Calculated properties

Task: estimate the revPBE result for SnSi2Ge3 in P3m1 (remark: doubtful).
Answer: elastic constant C44 40.27 GPa, Poisson's ratio (Hill average) 0.266, Vickers hardness (empirical estimate) 4.869 GPa, longitudinal speed of sound in a polycrystal 4.875 km/s, transverse speed of sound in a polycrystal 2.751 km/s and elastic Debye temperature 309.5 K

Q: What does GFN1-xTB (tight binding) give for Sn3Ge3Si2 in P3m1?
A: The elastic constant C44 is 20.16 GPa.

Task: estimate the PBEsol result for In2Pt in Fm-3m.
Answer: elastic constant C44 32.15 GPa, Poisson's ratio (Hill average) 0.372, longitudinal speed of sound in a polycrystal 3.717 km/s, transverse speed of sound in a polycrystal 1.679 km/s and elastic Debye temperature 201.8 K

Task: estimate the SevenNet-0 (machine-learned potential) result for SnPbCu2Te4 in I-4.
Answer: elastic constant C44 8.36 GPa, Poisson's ratio (Hill average) 0.415, longitudinal speed of sound in a polycrystal 2.744 km/s, transverse speed of sound in a polycrystal 1.048 km/s and elastic Debye temperature 109.8 K